{"compound": "K2LiSb", "space_group": "R3m", "method": "TASK", "mean electron effective mass [electron masses]": 0.30}
{"compound": "LiMgSb", "space_group": "P63mc", "method": "EV93", "remark": "doubtful", "mean electron effective mass [electron masses]": 0.43}
{"compound": "CaTlSbBr5Cl", "space_group": "P1", "method": "DFT (r2SCAN)", "remark": "doubtful", "mean electron effective mass [electron masses]": 0.83}
{"compound": "GeSi6C7", "space_group": "R3m", "method": "DFT (r2SCAN)", "mean electron effective mass [electron masses]": 0.41}
{"compound": "SrZn2O3", "space_group": "Cmmm", "method": "DFT-PBEsol", "mean electron effective mass [electron masses]": 0.32}
{"compound": "Cu8SF6", "space_group": "R-3", "method": "LDA+U", "remark": "doubtful: the gap is so narrow that the bands may be inverted", "mean electron effective mass [electron masses]": 0.53}
{"compound": "YScIn2N4", "space_group": "R-3m", "method": "DFT (r2SCAN)", "remark": "doubtful: two programs disagree under PBEsol", "mean electron effective mass [electron masses]": 0.22}
{"compound": "LiH2I", "space_group": "Pmmn", "method": "BEEF-vdW", "mean electron effective mass [electron masses]": 0.41}
{"compound": "ordered LiIn0.5Ga0.5Se2", "space_group": "I-42m", "method": "hybrid DFT (HSE06)", "mean electron effective mass [electron masses]": 0.19}
{"compound": "Zr3S2Se4", "space_group": "P3m1", "method": "OFR2", "mean electron effective mass [electron masses]": 0.56}
{"compound": "CsRbLi2Te2", "space_group": "P4mm", "method": "DFT (r2SCAN)", "mean electron effective mass [electron masses]": 0.27}
{"compound": "ordered Mg0.5Hg0.25Zn0.25Se", "space_group": "R3m", "method": "DFT (r2SCAN)", "mean electron effective mass [electron masses]": 0.12}
{"compound": "AuGaS2", "space_group": "Cc", "method": "DFT (LDA)", "mean electron effective mass [electron masses]": 0.22}
{"compound": "AgTlSiSe4", "space_group": "I-4", "method": "r2SCAN+SOC", "mean electron effective mass [electron masses]": 0.17}
{"compound": "ordered Mg0.4Hg0.2Zn0.4Se", "space_group": "R3m", "method": "MVS", "mean electron effective mass [electron masses]": 0.19}
{"compound": "AgAlSe2O8", "space_group": "C2/m", "method": "hybrid DFT (HSE06)", "mean electron effective mass [electron masses]": 0.45}
{"compound": "Ba2ZnO2Cl2", "space_group": "C2/m", "method": "DFT (r2SCAN)", "mean electron effective mass [electron masses]": 0.47}
{"compound": "NaCu3SSe", "space_group": "P3m1", "method": "DFT-PBEsol", "mean electron effective mass [electron masses]": 0.25}
{"compound": "Bi4Te4I3Cl", "space_group": "Cm", "method": "r2SCAN+D4", "mean electron effective mass [electron masses]": 0.27}
{"compound": "Ag2ZnSiS2Se2", "space_group": "Fmm2", "method": "DFT (r2SCAN)", "mean electron effective mass [electron masses]": 0.17}
{"compound": "Li2GeS3", "space_group": "Cc", "method": "HLE16", "mean electron effective mass [electron masses]": 2.10}
{"compound": "KNa2Sc3Se6", "space_group": "Cm", "method": "vdW-DF3-opt2", "remark": "doubtful", "mean electron effective mass [electron masses]": 0.85}
{"compound": "ordered Sr2SeBr0.5Cl1.5", "space_group": "Cm", "method": "DFT (r2SCAN)", "remark": "doubtful", "mean electron effective mass [electron masses]": 0.58}
{"compound": "Cu2SiS3", "space_group": "Imm2", "method": "HSEsol", "mean electron effective mass [electron masses]": 0.40}